DFT results

dhcp Al (space group P63/mmc) (+3% biaxial strain in the (0001) plane) was studied in PET-OMat-S (machine-learned potential), where its energy relative to the unstrained structure equals 9.416 meV/atom and its direction-averaged in-plane stress σip (positive for tension) equals 2.880 GPa.
Within DFT-PBEsol, MgCd5S6 (space group P31m) (+3% [0001] uniaxial strain) is found to have an average electron effective mass of 0.15 m_0.